DFT results

Mg on Ga's site with added H near the interface of Al2O3 on GaN(0001), 0.6 Å into the GaN from interface 1, the Ga face, (0001), of GaN against Al2O3; HISS (remark: one site in one model; not checked against measurements); passivation reaction energy (negative if exothermic) exchanging atoms with H2 molecules (Fermi level at mid-gap of GaN) -0.66 eV
carbon substituting for oxygen together with added hydrogen near the amorphous HfO2/amorphous InGaZn4O7 interface, 3.7 Å into the amorphous InGaZn4O7 from interface 1; r2SCAN meta-GGA (remark: one site in one model; includes a wider rearrangement of the stack; an unsure charge correction; the passivant doesn't stay bonded at the defect; not checked against measurements); passivation reaction energy (negative if exothermic) exchanging atoms with H2 molecules (Fermi level at mid-gap of amorphous InGaZn4O7) -1.21 eV
near-interface O vacancy with incorporated H in the SiO2/Si(001) stack, 1.1 Å into the amorphous SiO2 from interface 1; HSE06 hybrid DFT (remark: one site in one model; not checked against measurements); passivation reaction energy (negative if exothermic) exchanging atoms with H2 molecules (Fermi level at mid-gap of Si) 0.58 eV
a Ga vacancy with added H near the interface of Si3N4 on the polar faces of Al0.25Ga0.75N, 3.2 Å into the Al0.25Ga0.75N from interface 1, the metal face, (0001), of Al0.25Ga0.75N against Si3N4; HISS (remark: one site in one model; not checked against measurements); passivation reaction energy (negative if exothermic) exchanging atoms with H2 molecules (Fermi level at mid-gap of Al0.25Ga0.75N) -2.77 eV
interfacial O-vacancy–2H complex at the Al2O3/GaAs(001) interface with Ga termination, 0.1 Å into the amorphous Al2O3 from interface 1, the upper cation-terminated (001) face of GaAs against Al2O3; HSE06 hybrid DFT (remark: one site in one model; includes a wider rearrangement of the stack; a lower structure may be missing; not checked against measurements); passivation reaction energy (negative if exothermic) exchanging atoms with H2 molecules (Fermi level at mid-gap of GaAs) 0.87 eV
Si on Al's site with added H near the interface of amorphous Al2O3 on amorphous InGaZnO4, 0.9 Å into the amorphous Al2O3 from interface 1; HISS (remark: one site in one model; the passivant doesn't stay bonded at the defect; not checked against measurements); passivation reaction energy (negative if exothermic) exchanging atoms with H2 molecules (Fermi level at mid-gap of amorphous InGaZnO4) -2.05 eV
N vacancy with added 2 H near the interface of pseudomorphic Al0.25Ga0.75N on GaN(0001), 1.0 Å into the Al0.25Ga0.75N from interface 1, the Ga face, (0001), of GaN against Al0.25Ga0.75N; HSE06 hybrid DFT (remark: one site in one model; not checked against measurements); passivation reaction energy (negative if exothermic) exchanging atoms with H2 molecules (Fermi level at mid-gap of GaN) 0.47 eV
a C dangling bond (backed by three C) with added H near the interface of SiO2 on diamond(111), 0.9 Å into the diamond from interface 2; HISS (remark: one site in one model; a lower structure may be missing; not checked against measurements); passivation reaction energy (negative if exothermic) exchanging atoms with H2 molecules (Fermi level at mid-gap of diamond) -2.27 eV